crystal, functional, remark, result
Amm2 BaTiO3(100) on P-4m2 AlInAs2(100) [zincblende (110)], r²SCAN+rVV10 with HSE06 band edges, -, valence band offset E_v(BaTiO3) − E_v(AlInAs2) -2.93 eV; conduction band offset E_c(BaTiO3) − E_c(AlInAs2) -0.82 eV
film of LiBr(100) on t-ZrO2(100), r²SCAN+rVV10, -, interface separation energy 0.57 J m-2; shortest film–substrate distance 1.88 angstrom; interface dipole Δ 0.24 eV
interface between HfSi and Cd2SeTe(001), r2SCAN, -, interface energy E_int 0.69 J m-2
interface between Ni4B3 and AlGaN2(10-10), r²SCAN with HSE06 band edges, this method failed its lab check, n-type SBH 1.64 eV; p-type SBH 2.54 eV
interface between RuSb and InP(001), r²SCAN with HSE06 band edges, this method failed its lab check, n-type SBH 0.26 eV; p-type SBH 1.07 eV
interface between Ti3Cu4 and AlN(10-10), r2SCAN, -, interface energy E_int 1.92 J m-2
film of NdTe(100) on AlTaO4(001), r²SCAN+rVV10, this method failed a lab check: work of separation, interface separation energy 1.02 J m-2
Pm-3m TbHg(100) on Pnna GeAsSe(001), r²SCAN+rVV10, this method failed a lab check: work of separation, interface separation energy 3.23 J m-2